NiAg2Cu2Al5 [Cm] was studied in r2SCAN, where its mean distance d_avg of the 11 nearest atoms from the Ni site equals 2.613 Å.
monoclinic Pd4AuNiSn4 [Pm, monoclinic] was studied in r2SCAN, where its mean distance d_avg of the 11 nearest atoms from the Ni site equals 2.829 Å.